Formula & Symmetry & Method & Remark & Result \\
\hline
TiTaW6 & P4/mmm & r²SCAN & - & bulk modulus 276 GPa \\
orthorhombic VPt$_{2}$ & Cmcm & r²SCAN & - & sizes of spin moments (with spin-orbit coupling, V) 0.89 μB \\
orthorhombic Sc$_{6}$Ni$_{2}$Sn & Immm & r²SCAN & - & permittivity at 633 nm (ε1) 0.06; permittivity at 633 nm (ε2) 19 \\
tetragonal ZrNi$_{5}$Al$_{4}$ & P4/mmm & r²SCAN & - & absorption of a small sphere in water (400 to 700 nm) 20 μm²/μm³; absorption of a small sphere in water (700 to 1350 nm) 7.7 μm²/μm³ \\
C12H8Cl2N4Ni & P21/c & r2SCAN+rVV10 & - & field gradient Vzz (Ni) -5.92 ×10²¹ V/m²; field gradient's asymmetry (Ni) 0.45; quadrupole coupling size (Ni) 23.2 MHz; highest NQR line (Ni) 12.0 MHz; field gradient Vzz (Cl) -9.11 ×10²¹ V/m²; field gradient's asymmetry (Cl) 0.41 \\
SrAg2MnV2O8 & C2/c & r2SCAN+U & - & Curie temperature 3.7 K; mean field temperature 6.1 K; Curie Weiss temperature 6.1 K; magnon bandwidth 1.1 meV; spin wave stiffness 2.2 meV Å²; exchange stiffness 0.02 pJ/m \\
Mg3RuAg2In3 & P-62m & r²SCAN & - & bulk modulus 78 GPa \\
tetragonal DyTiGe & P4/nmm & r²SCAN & 4f moments left out & log moment slope with log volume 0.36; hydrostatic bulk modulus 93.6 GPa \\
monoclinic Tl$_{2}$NdSmS$_{4}$ & P2/m & r2SCAN+rVV10 shifted to the HSE06 gap & - & refractive index at long wavelengths 2.58; electronic permittivity 6.67; refractive index at 589 nm 2.77; birefringence at long wavelengths 0.037; birefringence at 589 nm 0.048; onset of direct absorption at 1 per μm 3.02 eV \\
cubic CaGeF$_{6}$ & Fm-3m & r²SCAN & - & bulk over shear modulus 2.44; longitudinal sound speed 5.99 km/s; transverse sound speed 3.08 km/s; mean sound speed 3.45 km/s; Debye temperature 404 K; minimum lattice thermal conductivity 1.0 W/(m K) \\
monoclinic PbMn(PO$_{4}$)$_{2}$ & C2/m & r2SCAN+U & - & mean field temperature 21 K; Curie Weiss temperature -23 K \\
tetragonal La$_{2}$Ir$_{3}$CuSn$_{4}$ & P-4m2 & r²SCAN & - & mean Bader basin volume (La) 22.5 Å³; mean Bader basin volume (Ir) 26.1 Å³; mean Bader basin volume (Cu) 16.4 Å³; mean Bader basin volume (Sn) 20.2 Å³ \\
Mg13Ga16 & I-43m & r²SCAN & - & permittivity at 633 nm (ε1) -39; permittivity at 633 nm (ε2) 36 \\
Ba3Sr2Au3 & Cm & r²SCAN & - & mean Bader basin volume (Ba) 41.9 Å³; mean Bader basin volume (Sr) 36.3 Å³; mean Bader basin volume (Au) 54.7 Å³ \\
tetragonal LaRh$_{2}$SnGe & P4/nmm & r²SCAN & - & field gradient Vzz (Ge) -5.76 ×10²¹ V/m²; field gradient's asymmetry (Ge) 0.00; quadrupole coupling size (Ge) 27.3 MHz; highest NQR line (Ge) 4.55 MHz \\
monoclinic SrBiCuSe$_{3}$ & P2$_{1}$/m & r2SCAN+rVV10 & - & volume 26.1 Å³ per atom \\